Computed values

According to HSE06+D3(BJ)//r2SCAN+rVV10, a 2-atom copper cluster on the α-cristobalite SiO₂(101) surface functionalized with 4.9 Si-CH₃ groups/nm² (without surface reaction) (remark: the same calculation in r2SCAN+rVV10 missed its lab check) has an energy of the heaped or upright form less the flat-lying form of -0.40 eV.